Calculated properties

crystal	functional	carbon–carbon distance in the transition structure (bond being broken) [Å]	rigid-slab imaginary frequency at the first-order saddle point, given as a positive number [cm^-1]	net atomic Bader charges summed over the adsorbate in the transition state [e]	ZPE correction to the forward barrier [eV]
formation of cyclo[C(C)CCHCHCHCH]* and CH* from cyclo[C(CCH)CCHCHCHCH]* on the Ru(10-15) facet	rev-vdW-DF2	2.06	351	-1.38	-0.06